First-principles data

A (0001)-oriented film of Fe2Al (t_film ≈ 10 Å, surface ∥ parent {111}_cubic, outermost Fe → Co) was studied in r2SCAN meta-GGA, where its WF equals 4.20 eV.
The (1 1 0) surface plane of SrCa2Al (space group P4/mmm, No. 123) (10.7 Å thick film) was studied in DFT-LDA, where its WF equals 1.98 eV.
Within optB88-vdW, the (101) surface of W5RuIr4 (space group P4/mmm) (10.9 Å film) is found to have a WF of 4.79 eV.
The (001) surface of Zr2RhNi6 (space group C2/m) (12.0 Å film) was studied in r2SCAN meta-GGA, where its WF equals 4.85 eV.
The (0 0 1) surface plane of Ti5VRh6 (space group Immm, No. 71) (6.0 Å thick film) was studied in HSE06 hybrid DFT, where its WF equals 4.36 eV.
The (1 0 0) surface plane of V5Pd7 (space group C2/m, No. 12) (4.1 Å thick film) was studied in DFT (PBEsol) (remark: doubtful), where its WF equals 4.64 eV.
The (0 1 0) surface plane of Sc3Si (space group Pnma, No. 62) (12.6 Å thick film) was studied in HSE06 hybrid DFT, where its WF equals 3.23 eV.
Within r2SCAN+D3(BJ)-ATM, the (0 0 1) surface plane of LaAuZn2 (space group Cmcm, No. 63) (6.8 Å thick film) is found to have a WF of 3.94 eV.
Within r2SCAN+rVV10, the (1 1 0) surface plane of Ni2AgAl3 (space group P4/mmm, No. 123) (10.2 Å thick film) is found to have a WF of 4.78 eV.
The (0 1 0) surface plane of AuAg4Al (space group Cmmm, No. 65) (12.5 Å thick film) was studied in DFT-LDA (remark: doubtful), where its WF equals 4.76 eV.
The (0 0 1) surface plane of Mg5Rh4Ga2 (space group P-1, No. 2) (22.4 Å thick film) was studied in DFT (PBEsol), where its WF equals 4.43 eV.
The (0 1 0) surface plane of Zr2CoGa (space group P21/m, No. 11) (3.7 Å thick film) was studied in r2SCAN+rVV10, where its WF equals 3.98 eV.